formula; theory; remark; migration barrier of the pair of substitutional S and a vacancy on Ir sites [eV]
bulk diffusion of S in Ir; PBEsol; the same calculation in r2SCAN missed its lab check; 1.97